Relaxed structures from a DFT study of these cases:
- N on Si's site with added H near the interface of Si4O5N2 on Si(001)
- N on Si's site near the interface of Si4O5N2 on Si(001)

They can include metastable forms and reference structures, such as a clean host or a free molecule. Learned potentials proposed many of the starting structures, and made any amorphous part.

A periodic cell (H7N23O54Si153), relaxed in r2SCAN:
237
Lattice="11.5491 0 0 0 11.5491 0 -0.5436 -0.5228 28.8671" pbc="T T T"
O 10.909 7.296 0.168
O 0.382 11.348 0.306
O 3.287 11.321 0.323
Si 10.287 11.421 0.5
Si 2.189 3.552 0.65
Si 9.294 3.844 0.574
O 5.126 6.021 0.588
Si 4.931 11.248 0.622
Si 4.554 7.534 0.65
Si 5.188 3.278 0.824
Si 9.462 7.446 1.007
Si 2.253 7.587 1.018
Si 1.831 11.349 1.126
Si 9.543 1.789 1.817
O 5.53 8.067 1.842
Si 5.449 5.233 2.034
Si 1.771 5.52 2.024
Si 9.531 9.58 1.961
Si 5.463 1.452 2.135
Si 1.816 1.827 2.238
Si 9.36 5.516 2.235
Si 5.51 9.659 2.288
Si 1.795 9.42 2.385
Si 7.556 1.718 3.262
Si 11.328 1.86 3.425
Si 7.361 5.607 3.412
Si 11.378 5.552 3.442
Si 7.591 9.651 3.391
Si 3.627 5.557 3.507
Si 11.311 9.454 3.521
Si 3.675 1.722 3.634
Si 3.665 9.563 3.744
Si 7.448 3.65 4.726
Si 7.461 7.608 4.706
Si 7.547 -0.066 4.819
Si 11.319 7.497 4.824
Si 11.328 11.446 4.796
Si 3.666 3.685 4.92
Si 11.333 3.7 4.887
Si 3.668 7.509 4.88
Si 3.611 11.446 5.056
Si 9.361 7.528 6.145
Si 9.431 -0.105 6.202
Si 1.716 3.681 6.249
Si 5.607 3.673 6.226
Si 9.338 3.699 6.173
Si 1.703 7.532 6.194
Si 5.607 7.556 6.195
Si 5.625 11.426 6.23
Si 1.637 -0.114 6.26
Si 1.671 9.475 7.541
Si 9.379 9.477 7.516
Si 1.69 1.777 7.625
Si 5.584 1.767 7.605
Si 9.373 1.792 7.585
Si 1.709 5.629 7.59
Si 5.607 5.627 7.567
Si 9.338 5.627 7.556
Si 5.575 9.483 7.564
Si 3.649 1.746 8.943
Si 11.301 1.809 8.931
Si 3.666 5.641 8.938
Si 11.29 5.605 8.9
Si 3.608 9.498 8.886
Si 7.479 9.49 8.945
Si 11.3 9.488 8.882
Si 7.462 1.733 8.998
Si 7.461 5.652 9.004
Si 11.266 -0.127 10.248
Si 11.269 7.561 10.207
Si 3.612 -0.176 10.314
Si -0.189 3.697 10.311
Si 3.667 3.678 10.272
Si 7.495 3.678 10.299
Si 3.609 7.609 10.282
Si 7.413 7.621 10.362
Si 7.409 11.35 10.407
Si 1.64 -0.117 11.587
Si 9.424 3.648 11.632
Si 5.577 3.672 11.647
Si 1.626 7.521 11.559
Si 9.4 7.612 11.621
Si 9.396 -0.137 11.684
Si 1.772 3.663 11.665
Si 5.456 7.727 11.762
Si 5.439 11.298 11.824
Si 9.482 5.627 12.841
Si 1.527 9.475 12.838
Si 5.535 5.687 12.852
Si 5.564 1.744 13.034
Si 1.764 5.621 12.963
Si 1.76 1.729 13.062
Si 9.452 1.769 13.079
Si 9.381 9.506 13.053
Si 5.455 9.503 13.509
H 2.758 9.45 13.65
Si 7.524 5.792 14.039
Si -0.202 5.472 14.244
Si 3.723 5.772 14.317
Si 7.489 1.73 14.401
Si -0.237 9.445 14.364
Si 3.704 1.638 14.45
Si -0.151 1.729 14.456
Si 7.57 9.636 14.562
N 4.367 9.43 15
Si 7.355 3.878 15.286
Si -0.066 7.41 15.506
Si 7.615 7.551 15.603
Si 3.665 3.786 15.702
Si 3.934 11.054 15.748
Si -0.122 -0.234 15.8
Si -0.216 3.657 15.833
Si 3.966 7.785 15.773
Si 7.695 -0.01 16.078
Si 9.107 3.878 16.741
Si 5.642 4.474 16.791
Si 1.851 7.055 16.82
Si 9.572 7.097 16.783
Si 1.909 -0.083 16.944
H 2.187 1.4 16.891
Si 5.846 6.839 16.945
Si 1.808 4.424 17.017
Si 5.668 -0.092 17.335
N 9.331 5.443 17.408
Si 9.747 -0.046 17.471
O 8.336 2.781 17.768
O 1.457 7.894 18.187
O 6.057 3.953 18.331
O 5.47 10.082 18.277
N 5.685 1.337 18.403
N 9.829 7.637 18.43
O 10.27 1.131 18.515
O 2.039 3.744 18.507
O 6.327 6.979 18.513
O 9.527 10.236 18.465
Si 6.93 2.603 18.585
Si 9.734 6.006 18.949
Si 1.899 -0.091 19.314
Si 9.431 8.941 19.431
O 11.158 5.42 19.454
N 3.612 -0.12 19.601
O 3.473 8.653 19.59
Si 4.487 9.924 19.587
Si 1.859 8.369 19.675
Si 4.581 1.312 19.773
N 1.102 1.477 19.857
Si 7.176 7.066 19.892
Si 10.925 1.326 20.004
Si 1.973 3.039 19.976
N 7.842 8.666 20.023
O 7.437 2.314 20.088
N 8.516 5.923 20.123
N 1.234 9.979 20.056
N 3.524 2.52 20.54
O 1.388 7.085 20.638
O 7.598 -0.306 20.803
Si 0.478 5.685 20.803
O 10.409 9.037 20.776
O 10.671 0.005 20.89
O 10.211 2.502 20.877
O 1.362 4.276 20.94
H 6.178 6.841 20.939
O 5.451 9.699 20.865
Si 7.062 9.741 21.086
Si 7.088 1.184 21.22
Si -0.054 10.198 21.178
N 5.406 1.158 21.331
Si 9.048 5.643 21.728
N 10.786 5.867 22.025
H 2.928 0.527 22.065
Si 3.913 1.612 22.054
Si 9.307 2.667 22.242
O 8.67 4.147 22.209
O 8.048 1.65 22.434
O 8.125 6.684 22.562
O 7.374 9.268 22.617
O 0.569 10.382 22.674
Si 7.26 7.812 23.323
O 5.667 7.438 23.366
O 10.222 2.44 23.546
O 3.977 2.044 23.629
Si 10.98 6.162 23.718
H 1.249 4.701 23.76
O 10.817 7.747 24.071
Si 1.029 10.895 24.168
H 7.089 4.373 24.338
N 0.877 5.461 24.315
O 3.242 8.087 24.333
O 2.537 -0.063 24.36
O 9.664 5.534 24.457
O 0.078 0.557 24.647
Si 4.725 7.512 24.683
Si 3.602 1.047 24.904
Si 10.502 1.672 24.937
N 7.853 7.744 24.929
N 0.892 9.486 25.126
N 7.125 4.945 25.17
Si 8.4 6.079 25.32
Si 10.918 8.758 25.344
O 4.93 0.278 25.422
O 4.617 6.023 25.36
O 9.8 9.919 25.433
Si 2.21 8.501 25.538
O 9.214 0.924 25.579
N 5.39 8.614 25.825
O 10.989 2.798 25.978
Si 1.356 5.552 25.972
Si 7.072 8.829 26.038
N 7.279 10.553 26.026
O 3.039 1.961 26.115
Si 5.743 5.14 26.163
O 1.818 7.081 26.218
Si 8.907 11.023 26.236
O 2.485 4.476 26.401
O 2.971 9.384 26.646
Si 5.939 -0.082 26.659
O 10.887 7.916 26.721
N 5.103 3.671 26.794
N 8.877 6.15 26.948
Si 3.407 3.287 27.011
N 0.011 5.259 27.017
Si 4.461 9.098 27.173
O 6.497 1.296 27.311
Si -0.399 3.62 27.352
O 6.296 6.032 27.415
Si 10.463 6.515 27.431
O 7.463 8.379 27.557
O 9.226 11.032 27.83
Si 6.08 2.752 27.932
Si 7.629 6.791 27.948
N 5.099 10.538 27.885
O 0.719 2.824 28.193
O 4.368 7.885 28.22
O 9.892 3.603 28.336
O 7.431 3.451 28.477
H 1.193 7.313 28.53
N 3.184 2.979 28.725

A periodic cell (H7N23O54Si153), relaxed in r2SCAN:
237
Lattice="11.5491 0 0 0 11.5491 0 -0.5436 -0.5228 28.8671" pbc="T T T"
O 10.917 7.3 0.163
O 3.306 11.35 0.331
O 0.4 11.376 0.309
Si 10.304 11.43 0.506
Si 9.303 3.85 0.57
O 5.142 6.038 0.599
Si 4.949 11.265 0.624
Si 2.199 3.566 0.652
Si 4.572 7.552 0.659
Si 5.198 3.29 0.828
Si 9.473 7.462 1.003
Si 2.271 7.611 1.019
Si 1.849 11.375 1.13
Si 9.562 1.805 1.82
O 5.551 8.088 1.849
Si 5.469 5.248 2.041
Si 1.793 5.543 2.019
Si 9.555 9.596 1.964
Si 5.489 1.471 2.147
Si 1.836 1.851 2.247
Si 9.379 5.532 2.227
Si 5.534 9.682 2.29
Si 1.818 9.446 2.386
Si 7.588 1.751 3.279
Si 11.347 1.89 3.427
Si 7.391 5.63 3.418
Si 11.401 5.586 3.429
Si 7.618 9.679 3.394
Si 3.646 5.584 3.509
Si 11.337 9.484 3.522
Si 3.699 1.753 3.642
Si 3.688 9.595 3.745
Si 7.498 7.638 4.708
Si 11.355 -0.071 4.797
Si 7.585 -0.039 4.829
Si 7.503 3.689 4.751
Si 11.351 7.527 4.817
Si 3.696 3.719 4.928
Si 11.367 3.742 4.874
Si 3.696 7.54 4.876
Si 3.638 -0.073 5.061
Si 9.404 7.572 6.148
Si 5.657 -0.086 6.228
Si 9.473 -0.069 6.217
Si 1.735 3.727 6.245
Si 5.647 3.718 6.225
Si 9.412 3.759 6.202
Si 1.732 7.569 6.189
Si 5.638 7.592 6.186
Si 1.662 -0.077 6.263
Si 1.703 9.51 7.539
Si 9.44 9.51 7.534
Si 1.71 1.825 7.616
Si 5.629 1.811 7.594
Si 9.449 1.838 7.593
Si 1.737 5.674 7.59
Si 5.649 5.674 7.566
Si 9.414 5.703 7.594
Si 5.615 9.518 7.555
Si 3.675 1.823 8.903
Si 3.693 5.682 8.918
Si 3.644 9.541 8.869
Si 7.525 9.525 8.928
Si 11.362 9.521 8.923
Si 7.526 1.812 8.964
Si 11.361 1.832 8.981
Si 7.51 5.708 8.998
Si 11.368 5.708 8.973
Si 3.656 -0.097 10.245
Si -0.184 -0.125 10.321
Si 7.525 -0.124 10.326
Si 3.68 3.734 10.265
Si 7.51 3.742 10.294
Si -0.179 3.756 10.313
Si 3.654 7.644 10.255
Si -0.143 7.668 10.352
Si 7.486 7.664 10.363
Si 5.545 -0.062 11.633
Si 9.428 3.686 11.63
Si 1.771 3.754 11.644
Si 5.585 3.78 11.642
Si 1.778 -0.072 11.659
Si 9.45 -0.141 11.697
Si 9.457 7.645 11.662
Si 1.821 7.664 11.745
Si 5.493 7.758 11.702
Si 9.466 5.646 12.868
Si 5.484 5.765 12.909
Si 1.736 1.836 13.036
Si 5.561 1.837 12.997
Si 9.435 1.782 13.047
Si 1.784 5.655 13.018
Si 9.448 9.515 13.109
Si 1.997 9.653 13.123
Si 5.394 9.711 13.154
Si 7.491 5.802 14.059
N 3.716 9.949 14.127
Si -0.216 5.459 14.256
Si -0.19 1.719 14.421
Si 7.475 1.728 14.369
Si 3.664 1.83 14.394
Si 3.68 5.715 14.428
Si -0.057 9.439 14.428
Si 7.451 9.619 14.542
H 3.711 9.076 14.782
Si 7.309 3.859 15.269
Si 3.737 -0.225 15.545
Si -0.1 7.364 15.557
Si 7.472 7.538 15.647
Si -0.185 -0.215 15.808
Si -0.281 3.602 15.819
Si 3.592 3.775 15.763
Si 7.625 -0.031 16.042
Si 3.714 7.471 16.04
Si 9.052 3.844 16.719
Si 5.614 4.385 16.805
Si 9.48 7.076 16.776
Si 1.817 0.021 16.941
H 2.006 1.513 16.981
Si 5.732 6.717 17.006
Si 1.683 6.794 16.977
Si 1.667 4.32 17.07
Si 5.568 -0.14 17.223
N 9.286 5.406 17.401
Si 9.673 -0.074 17.476
O 8.293 2.706 17.716
O 5.329 10.037 18.144
O 6.029 3.862 18.343
O 1.31 7.743 18.279
N 5.616 1.255 18.351
N 9.786 7.594 18.421
O 10.213 1.083 18.533
Si 6.893 2.504 18.543
O 1.956 3.619 18.534
O 9.477 10.189 18.45
O 6.271 6.878 18.555
Si 9.711 5.966 18.943
Si 1.846 -0.144 19.318
Si 9.392 8.893 19.422
O 11.135 5.389 19.464
O 3.402 8.595 19.546
Si 4.419 9.864 19.507
N 3.557 -0.179 19.581
Si 4.533 1.245 19.747
Si 1.796 8.298 19.705
N 1.045 1.398 19.901
Si 7.147 6.997 19.906
Si 10.866 1.267 20.024
O 7.424 2.202 20.032
Si 1.916 2.957 20.011
N 7.804 8.605 20.003
N 8.501 5.873 20.129
N 1.181 9.925 20.052
N 3.479 2.446 20.541
O 1.368 7.03 20.718
O 7.572 -0.375 20.79
Si 0.449 5.631 20.824
O 10.367 8.984 20.772
O 5.413 9.643 20.763
O 10.596 -0.054 20.904
O 10.169 2.458 20.889
O 1.319 4.212 20.964
H 6.172 6.786 20.977
Si 7.012 9.68 21.049
Si 7.061 1.114 21.194
Si -0.102 10.152 21.181
N 5.38 1.098 21.295
Si 9.021 5.598 21.736
Si 3.896 1.546 22.041
N 10.755 5.815 22.039
H 2.933 0.442 22.073
Si 9.259 2.626 22.247
O 8.622 4.107 22.218
O 8.003 1.603 22.415
O 8.109 6.648 22.572
O 7.302 9.222 22.589
O 0.543 10.354 22.669
Si 7.23 7.775 23.317
O 5.641 7.39 23.377
O 3.965 2.006 23.609
O 10.172 2.415 23.555
H 1.269 4.718 23.749
Si 10.963 6.139 23.722
O 10.799 7.729 24.064
Si 1.014 10.877 24.159
H 7.075 4.367 24.35
N 0.867 5.452 24.318
O 3.23 8.081 24.341
O 2.522 -0.082 24.368
O 9.654 5.515 24.474
O 0.064 0.543 24.63
Si 4.708 7.5 24.695
Si 3.593 1.029 24.899
Si 10.495 1.658 24.941
N 7.837 7.735 24.921
N 0.88 9.472 25.123
N 7.111 4.944 25.179
Si 8.389 6.074 25.325
Si 10.906 8.742 25.335
O 4.926 0.267 25.417
O 4.598 6.021 25.392
O 9.791 9.906 25.432
Si 2.2 8.495 25.547
O 9.217 0.915 25.606
N 5.38 8.618 25.821
O 11.007 2.783 25.972
Si 1.353 5.545 25.972
Si 7.063 8.827 26.029
N 7.277 10.55 26.023
O 3.044 1.955 26.109
Si 5.736 5.141 26.177
O 1.817 7.072 26.227
Si 8.906 11.009 26.244
O 2.48 4.464 26.4
Si 5.939 -0.08 26.653
O 10.884 7.905 26.713
O 2.961 9.379 26.656
N 5.102 3.668 26.799
Si 3.408 3.28 27.009
N 0.008 5.252 27.015
N 8.871 6.15 26.952
Si 4.457 9.107 27.172
O 6.497 1.298 27.305
Si -0.393 3.611 27.346
O 6.296 6.032 27.427
Si 10.461 6.507 27.428
O 7.458 8.382 27.548
O 9.23 11.01 27.839
Si 6.084 2.752 27.932
N 5.1 10.547 27.881
Si 7.628 6.798 27.951
O 0.725 2.827 28.201
O 4.384 7.898 28.226
O 9.892 3.59 28.32
O 7.434 3.452 28.482
H 1.206 7.338 28.533
N 3.193 2.982 28.727

A periodic cell (H7N23O54Si153, charge +1, net moment 1 μB), relaxed in r2SCAN:
237
Lattice="11.5491 0 0 0 11.5491 0 -0.5436 -0.5228 28.8671" pbc="T T T"
O 10.918 7.304 0.169
O 0.4 11.377 0.309
O 3.308 11.352 0.332
Si 10.305 11.432 0.503
Si 9.302 3.854 0.572
O 5.146 6.039 0.599
Si 4.951 11.267 0.623
Si 2.2 3.566 0.65
Si 4.574 7.552 0.659
Si 5.201 3.291 0.827
Si 9.472 7.463 1.005
Si 2.272 7.61 1.016
Si 1.85 11.375 1.128
Si 9.562 1.806 1.818
O 5.548 8.088 1.854
Si 5.47 5.248 2.04
Si 1.793 5.544 2.017
Si 9.554 9.598 1.961
Si 5.49 1.472 2.147
Si 1.836 1.851 2.245
Si 9.378 5.534 2.228
Si 5.534 9.683 2.288
Si 1.818 9.445 2.382
Si 7.589 1.751 3.276
Si 11.347 1.89 3.423
Si 7.391 5.631 3.418
Si 11.401 5.586 3.427
Si 7.618 9.68 3.39
Si 3.646 5.584 3.505
Si 11.337 9.484 3.517
Si 3.699 1.754 3.639
Si 3.688 9.597 3.742
Si 7.503 3.688 4.748
Si 7.498 7.639 4.704
Si 11.355 -0.072 4.79
Si 7.584 -0.039 4.824
Si 11.351 7.527 4.813
Si 3.696 3.719 4.924
Si 11.366 3.741 4.871
Si 3.695 7.541 4.871
Si 3.637 -0.072 5.057
Si 9.403 7.571 6.143
Si 5.657 -0.087 6.222
Si 9.473 -0.072 6.209
Si 1.735 3.725 6.24
Si 5.646 3.716 6.22
Si 9.412 3.755 6.2
Si 1.731 7.569 6.183
Si 5.638 7.592 6.18
Si 1.66 -0.077 6.256
Si 1.701 9.51 7.531
Si 5.613 9.517 7.548
Si 9.439 9.509 7.527
Si 1.71 1.823 7.609
Si 5.628 1.809 7.588
Si 9.449 1.83 7.589
Si 1.736 5.673 7.583
Si 5.649 5.673 7.557
Si 9.413 5.701 7.587
Si 3.674 1.82 8.896
Si 3.693 5.679 8.908
Si 3.643 9.541 8.859
Si 7.523 9.525 8.92
Si 11.36 9.521 8.914
Si 7.525 1.805 8.958
Si 11.363 1.825 8.975
Si 7.509 5.704 8.989
Si 11.366 5.705 8.964
Si 3.655 -0.1 10.238
Si 3.651 7.643 10.242
Si -0.185 -0.131 10.319
Si 7.522 -0.129 10.325
Si 3.679 3.732 10.254
Si 7.514 3.736 10.282
Si -0.185 3.751 10.301
Si -0.149 7.668 10.34
Si 7.489 7.663 10.35
Si 5.537 -0.066 11.633
Si 1.765 3.742 11.626
Si 9.427 3.684 11.624
Si 5.588 3.765 11.625
Si 1.783 -0.074 11.658
Si 9.448 -0.134 11.693
Si 9.455 7.648 11.654
Si 1.818 7.656 11.728
Si 5.493 7.754 11.684
Si 9.469 5.648 12.856
Si 5.512 5.757 12.877
Si 1.728 1.835 13.031
Si 5.562 1.833 12.996
Si 9.431 1.787 13.047
Si 1.758 5.646 12.99
Si 9.445 9.52 13.096
Si 1.977 9.638 13.116
Si 5.407 9.696 13.149
Si 7.5 5.804 14.053
N 3.719 9.904 14.168
Si -0.221 5.457 14.255
Si 3.683 5.647 14.348
Si -0.193 1.719 14.419
Si 7.472 1.73 14.372
Si 3.659 1.813 14.382
Si -0.071 9.454 14.428
Si 7.459 9.639 14.539
H 3.715 9.039 14.765
Si 7.314 3.867 15.264
Si -0.124 7.374 15.541
Si 3.731 -0.227 15.559
Si 7.498 7.555 15.624
Si -0.191 -0.206 15.815
Si -0.296 3.602 15.816
Si 3.587 3.757 15.759
Si 7.627 -0.021 16.051
Si 3.712 7.233 16.108
Si 9.044 3.85 16.732
Si 5.607 4.38 16.797
Si 9.478 7.08 16.793
Si 1.808 0.008 16.957
H 2.041 1.496 16.976
Si 5.813 6.725 17.017
Si 1.606 6.796 17.005
Si 1.656 4.298 17.069
Si 5.573 -0.138 17.234
N 9.283 5.412 17.411
Si 9.672 -0.069 17.487
O 8.283 2.713 17.72
O 5.317 10.028 18.133
O 6.015 3.862 18.331
O 1.294 7.774 18.284
N 5.614 1.256 18.354
N 9.786 7.6 18.429
O 10.211 1.093 18.535
O 1.957 3.618 18.53
O 9.478 10.191 18.453
Si 6.886 2.507 18.552
O 6.304 6.873 18.562
Si 9.713 5.97 18.957
Si 1.845 -0.14 19.337
Si 9.394 8.9 19.435
O 11.146 5.4 19.461
O 3.399 8.596 19.532
Si 4.418 9.864 19.509
N 3.557 -0.178 19.578
Si 1.794 8.308 19.722
Si 4.531 1.246 19.757
N 1.043 1.403 19.902
Si 7.163 7.001 19.935
Si 10.862 1.274 20.031
O 7.412 2.215 20.04
Si 1.917 2.959 20.017
N 7.807 8.611 20.013
N 8.508 5.873 20.141
N 1.184 9.932 20.07
N 3.48 2.449 20.541
O 1.374 7.031 20.715
O 7.567 -0.367 20.785
Si 0.451 5.634 20.833
O 10.372 8.987 20.778
O 5.414 9.644 20.758
O 10.592 -0.052 20.901
O 10.165 2.465 20.89
O 1.321 4.214 20.959
H 6.164 6.788 20.981
Si 7.012 9.689 21.059
Si 7.059 1.121 21.204
Si -0.104 10.159 21.199
N 5.376 1.098 21.3
Si 9.027 5.602 21.755
N 10.76 5.819 22.044
H 2.925 0.451 22.072
Si 3.894 1.551 22.052
O 8.621 4.111 22.226
Si 9.261 2.631 22.258
O 8.003 1.607 22.418
O 8.109 6.666 22.563
O 7.301 9.233 22.595
O 0.54 10.368 22.679
Si 7.23 7.784 23.327
O 5.643 7.398 23.377
O 3.967 2.012 23.613
O 10.18 2.415 23.556
Si 10.97 6.145 23.732
H 1.233 4.678 23.779
O 10.809 7.733 24.068
Si 1.017 10.886 24.174
N 0.872 5.452 24.322
O 3.232 8.087 24.341
O 2.527 -0.076 24.367
H 7.079 4.363 24.356
O 9.649 5.522 24.464
O 0.071 0.554 24.643
Si 4.709 7.504 24.697
Si 3.596 1.033 24.907
Si 10.496 1.664 24.95
N 7.842 7.739 24.925
N 0.883 9.478 25.129
N 7.111 4.949 25.179
Si 8.39 6.076 25.33
Si 10.909 8.748 25.341
O 4.93 0.272 25.419
O 4.599 6.024 25.39
O 9.794 9.912 25.429
Si 2.203 8.5 25.549
O 9.216 0.92 25.605
N 5.383 8.62 25.823
O 11 2.796 25.974
Si 1.357 5.549 25.978
Si 7.065 8.831 26.035
N 7.279 10.553 26.024
O 3.042 1.959 26.113
Si 5.736 5.144 26.178
O 1.817 7.077 26.225
Si 8.908 11.013 26.244
O 2.482 4.469 26.404
Si 5.943 -0.076 26.655
O 10.884 7.911 26.718
O 2.964 9.383 26.658
N 5.104 3.67 26.799
Si 3.41 3.284 27.012
N 0.011 5.258 27.021
N 8.874 6.152 26.954
Si 4.46 9.11 27.174
O 6.502 1.302 27.306
Si -0.392 3.618 27.352
O 6.296 6.036 27.427
Si 10.463 6.512 27.433
O 7.462 8.384 27.553
O 9.232 11.014 27.838
Si 6.088 2.755 27.931
N 5.103 10.55 27.883
Si 7.629 6.8 27.953
O 0.727 2.828 28.199
O 4.387 7.902 28.23
O 9.897 3.598 28.33
O 7.436 3.457 28.483
H 1.206 7.34 28.531
N 3.196 2.984 28.73

A periodic cell (H7N23O54Si153, charge +1, net moment 1 μB), relaxed in r2SCAN:
237
Lattice="11.5491 0 0 0 11.5491 0 -0.5436 -0.5228 28.8671" pbc="T T T"
O 10.911 7.298 0.17
O 3.297 11.329 0.326
O 0.391 11.354 0.305
Si 10.297 11.422 0.498
Si 9.296 3.847 0.575
O 5.14 6.024 0.591
Si 4.94 11.252 0.622
Si 2.194 3.554 0.65
Si 4.565 7.537 0.653
Si 5.195 3.282 0.825
Si 9.464 7.449 1.007
Si 2.263 7.59 1.015
Si 1.841 11.354 1.124
Si 9.553 1.792 1.814
O 5.541 8.071 1.845
Si 5.461 5.237 2.035
Si 1.781 5.525 2.022
Si 9.541 9.584 1.959
Si 5.476 1.457 2.136
Si 1.827 1.831 2.238
Si 9.368 5.519 2.235
Si 5.523 9.664 2.286
Si 1.807 9.424 2.381
Si 7.571 1.725 3.261
Si 11.339 1.867 3.42
Si 7.374 5.612 3.416
Si 11.389 5.56 3.436
Si 7.605 9.658 3.389
Si 3.638 5.564 3.505
Si 11.325 9.46 3.515
Si 3.688 1.73 3.631
Si 3.677 9.57 3.74
Si 7.471 3.656 4.729
Si 7.479 7.616 4.704
Si 7.566 -0.059 4.817
Si 11.336 7.504 4.817
Si 11.345 11.453 4.787
Si 3.683 3.692 4.917
Si 11.351 3.709 4.878
Si 3.684 7.517 4.874
Si 3.627 11.453 5.051
Si 9.382 7.539 6.141
Si 9.455 -0.098 6.196
Si 1.732 3.691 6.24
Si 5.627 3.681 6.221
Si 9.369 3.708 6.174
Si 1.719 7.541 6.186
Si 5.624 7.565 6.188
Si 5.642 11.434 6.222
Si 1.652 -0.106 6.251
Si 1.691 9.485 7.531
Si 9.409 9.488 7.512
Si 1.707 1.787 7.612
Si 5.605 1.774 7.596
Si 9.409 1.797 7.582
Si 1.728 5.639 7.58
Si 5.63 5.637 7.558
Si 9.371 5.642 7.554
Si 5.597 9.492 7.555
Si 3.663 1.76 8.925
Si 11.336 1.808 8.939
Si 11.323 5.626 8.906
Si 3.685 5.651 8.922
Si 3.628 9.51 8.871
Si 7.506 9.502 8.93
Si 11.33 9.501 8.885
Si 7.493 1.745 8.976
Si 7.489 5.662 8.989
Si 11.316 7.587 10.224
Si 3.633 -0.16 10.291
Si 11.316 -0.131 10.271
Si -0.172 3.708 10.302
Si 3.679 3.689 10.257
Si 7.517 3.686 10.277
Si 3.639 7.619 10.262
Si 7.457 7.631 10.342
Si 7.453 -0.181 10.382
Si 1.704 -0.126 11.629
Si 9.438 3.648 11.615
Si 5.595 3.683 11.617
Si 1.688 7.557 11.587
Si 9.437 7.623 11.619
Si 9.428 -0.131 11.681
Si 1.786 3.676 11.653
Si 5.495 7.742 11.72
Si 5.474 -0.197 11.766
Si 9.495 5.625 12.821
Si 5.562 5.699 12.808
Si 1.627 9.48 12.903
Si 5.571 1.772 13.023
Si 1.772 5.636 12.952
Si 1.765 1.753 13.057
Si 9.45 1.777 13.071
Si 9.428 9.515 13.05
Si 5.485 9.563 13.391
Si 7.533 5.787 14.015
Si -0.199 5.45 14.232
Si 3.748 5.787 14.265
Si -0.154 1.716 14.441
Si 3.7 1.687 14.436
Si 7.487 1.74 14.399
Si -0.176 9.473 14.375
Si 7.58 9.664 14.529
N 4.328 9.497 14.85
Si 7.329 3.892 15.28
Si -0.203 7.406 15.47
Si 7.574 7.566 15.553
Si 4.165 7.869 15.575
Si 3.644 3.834 15.702
Si 3.917 11.103 15.704
Si -0.126 -0.22 15.82
Si -0.268 3.628 15.822
Si 7.684 -0.002 16.075
H 2.75 7.735 16.345
Si 9.064 3.87 16.748
Si 5.618 4.489 16.797
Si 9.475 7.083 16.794
H 2.199 1.396 16.92
Si 1.904 -0.084 16.954
Si 1.737 4.323 17.036
Si 1.429 6.841 16.991
Si 5.857 6.856 16.957
Si 5.648 -0.092 17.319
N 9.305 5.431 17.422
Si 9.727 -0.044 17.478
O 8.299 2.766 17.761
O 5.434 10.068 18.237
O 6.033 3.954 18.325
O 1.341 7.817 18.275
N 5.655 1.328 18.398
N 9.787 7.635 18.419
O 10.25 1.132 18.52
O 2.015 3.675 18.514
O 6.352 6.99 18.506
O 9.513 10.231 18.464
Si 6.897 2.595 18.588
Si 9.723 6.005 18.961
Si 1.883 -0.114 19.333
O 11.171 5.458 19.447
Si 9.412 8.94 19.436
O 3.437 8.634 19.528
N 3.596 -0.141 19.597
Si 4.465 9.904 19.559
Si 1.835 8.348 19.734
Si 4.56 1.292 19.782
N 1.079 1.443 19.877
Si 7.177 7.06 19.91
Si 10.898 1.308 20.017
Si 1.949 2.999 20.001
N 7.83 8.662 20.032
O 7.407 2.31 20.087
N 8.513 5.914 20.134
N 1.223 9.959 20.083
N 3.504 2.495 20.55
O 1.402 7.063 20.703
O 7.571 -0.315 20.791
Si 0.469 5.67 20.83
O 10.404 9.012 20.769
O 5.428 9.667 20.833
O 10.633 -0.022 20.884
O 10.193 2.49 20.884
O 1.336 4.25 20.938
H 6.157 6.822 20.93
Si 7.036 9.735 21.088
Si 7.07 1.175 21.222
Si -0.077 10.186 21.198
N 5.389 1.138 21.332
Si 9.034 5.634 21.748
N 10.773 5.85 22.034
H 2.921 0.501 22.073
Si 3.901 1.59 22.068
O 8.649 4.137 22.213
Si 9.29 2.659 22.253
O 8.034 1.637 22.431
O 8.109 6.692 22.552
O 7.343 9.268 22.618
O 0.547 10.387 22.684
Si 7.244 7.811 23.331
O 5.654 7.431 23.367
O 3.968 2.036 23.633
O 10.21 2.436 23.551
Si 10.975 6.156 23.73
H 1.195 4.647 23.797
O 10.819 7.742 24.071
Si 1.021 10.897 24.182
H 7.084 4.365 24.347
N 0.871 5.452 24.318
O 3.236 8.092 24.334
O 2.532 -0.066 24.364
O 9.647 5.533 24.449
O 0.076 0.564 24.654
Si 4.716 7.512 24.688
Si 3.597 1.041 24.915
Si 10.497 1.674 24.948
N 7.848 7.744 24.929
N 0.886 9.486 25.13
N 7.115 4.948 25.172
Si 8.392 6.078 25.326
Si 10.913 8.756 25.346
O 4.928 0.275 25.423
O 4.607 6.025 25.368
O 9.797 9.918 25.427
Si 2.207 8.504 25.543
O 9.21 0.924 25.585
N 5.386 8.616 25.825
O 10.985 2.805 25.98
Si 1.355 5.551 25.977
Si 7.067 8.83 26.042
N 7.278 10.552 26.025
O 3.036 1.958 26.122
Si 5.736 5.143 26.168
O 1.813 7.081 26.213
Si 8.906 11.02 26.237
O 2.483 4.473 26.402
Si 5.94 -0.08 26.66
O 10.882 7.916 26.722
O 2.967 9.384 26.652
N 5.101 3.671 26.795
N 8.876 6.15 26.95
Si 3.407 3.287 27.015
N 0.011 5.261 27.022
Si 4.46 9.102 27.174
O 6.499 1.299 27.308
Si -0.396 3.622 27.358
O 6.294 6.035 27.416
Si 10.462 6.514 27.434
O 7.463 8.38 27.558
O 9.232 11.025 27.83
Si 6.084 2.754 27.93
N 5.102 10.541 27.884
Si 7.628 6.792 27.951
O 0.724 2.824 28.194
O 4.375 7.89 28.223
O 9.897 3.606 28.342
O 7.435 3.454 28.477
H 1.201 7.316 28.528
N 3.19 2.982 28.729
